Simulation summary

[r²SCAN+rVV10] a free-standing (101) film of 8 cation layers cut from polar orthorhombic (Pca21) HfO2, polar axis c, with 3 H2O taken up on each face per 36 Å² cell (remark: not checked against measurements; it may have no barrier to the lower form; only metastable): percent change in the distance between cation planes 1 and 2 with respect to the bulk (counting from the positively polarized surface) = -9.7 %, percent change in the distance between cation planes 2 and 3 with respect to the bulk (counting from the positively polarized surface) = 2.7 %, percent change in the distance between cation planes 3 and 4 with respect to the bulk (counting from the positively polarized surface) = 1.0 %, percent change in the distance between cation planes 4 and 5 with respect to the bulk (counting from the positively polarized surface) = 1.0 %, percent change in the distance between cation planes 5 and 6 with respect to the bulk (counting from the positively polarized surface) = 1.9 %, percent change in the distance between cation planes 6 and 7 with respect to the bulk (counting from the positively polarized surface) = 1.0 %
[r²SCAN+rVV10] a free-standing (100) film of 6 cation layers cut from monoclinic (P21/c) Hf0.5Zr0.5O2, Hf and Zr in alternate planes, with 1 × (O replaced by 2 F) on each face per 27 Å² cell (remark: not checked against measurements): bulk-referenced out-of-plane strain between cation planes 1 and 2 (labeled from the surface, two-face average) = 1.1 %, bulk-referenced out-of-plane strain between cation planes 2 and 3 (labeled from the surface, two-face average) = 0.2 %, bulk-referenced out-of-plane strain between cation planes 3 and 4 (labeled from the surface, two-face average) = -0.1 %